K2ZnGeCl6 (#146) by r2SCAN+SOC -> formation enthalpy -1.57 eV per atom
BiAlSe3 (#160) by rVV10 -> formation enthalpy -0.52 eV per atom
YGa4AlAs6 (P3m1) by LDA -> formation enthalpy -0.41 eV per atom
TaAl2 (P4/mmm) by PET-OMat-S (machine-learned potential) -> formation enthalpy 0.05 eV per atom
Mo6IrPt (#200) by r2SCAN -> formation enthalpy -0.09 eV per atom
PdCu4Sn (#216) by HSE06 -> formation enthalpy -0.12 eV per atom
Ba2MgSeO6 (#225) by GAM -> formation enthalpy -1.69 eV per atom
NH4At (Imm2) by PBEsol -> formation enthalpy -0.50 eV per atom
Rh3P2 (P-4m2) by MACE-MPA-0 (machine-learned potential) -> formation enthalpy -0.66 eV per atom
Ga4AlN3Sb2 (#160) by r2SCAN+SOC -> formation enthalpy -0.40 eV per atom
Be2CdZn2S5 (#160) by HSE06 (remark: doubtful: it includes the strain energy of another functional's geometry) -> formation enthalpy -0.93 eV per atom
Ca3STe2 (I4/mmm) by PET-OMat-S (machine-learned potential) -> formation enthalpy -1.76 eV per atom
SrPt3P (I4mm) by r2SCAN -> formation enthalpy -0.90 eV per atom
VWIrPt (Pmmm) by PET-OMat-S (machine-learned potential) -> formation enthalpy -0.40 eV per atom
CsPN2 (#227) by MACE-MPA-0 (machine-learned potential) -> formation enthalpy -0.36 eV per atom
Al7PSb6 (I-4m2) by SOGGA11 -> formation enthalpy -0.25 eV per atom
Sc3C (#167) by r2SCAN -> formation enthalpy -0.37 eV per atom
half-Heusler YPdSb by TM -> formation enthalpy -1.11 eV per atom
CaLu2SbN (#123) by LDA (remark: doubtful: it includes the strain energy of another functional's geometry) -> formation enthalpy -1.17 eV per atom
CdInAsTe (#160) by PET-OMat-S (machine-learned potential) -> formation enthalpy -0.31 eV per atom
ordered W0.75Mo0.25C (#25) by PBEsol -> formation enthalpy -0.24 eV per atom
ordered RbBaAs0.5Sb0.5 (#99) by r2SCAN -> formation enthalpy -0.92 eV per atom
Pt4P3N5 (#146) by HSE06 (remark: doubtful) -> formation enthalpy -0.02 eV per atom
Mg2In (Immm) by r2SCAN -> formation enthalpy -0.11 eV per atom
ordered In0.75Al0.25P0.5Sb0.5 (#156) by PBEsol -> formation enthalpy -0.13 eV per atom
Ru2CuAl3 (#65) by HSE06 -> formation enthalpy -0.77 eV per atom
ordered InAs0.8Sb0.2 (#82) by PBEsol+D3(BJ) -> formation enthalpy -0.12 eV per atom
MoW2Ru3Ni6 (#12) by PBEsol -> formation enthalpy -0.05 eV per atom
CrPt2Ni2 (#12) by PBEsol (remark: not the ground state) -> formation enthalpy -0.13 eV per atom
TaGaAl2 (I4/mmm) by r2SCAN-L -> formation enthalpy -0.31 eV per atom
RbCsMgBr4 (#107) by PBEsol -> formation enthalpy -1.80 eV per atom
CGe3 (#115) by r2SCAN -> formation enthalpy 0.53 eV per atom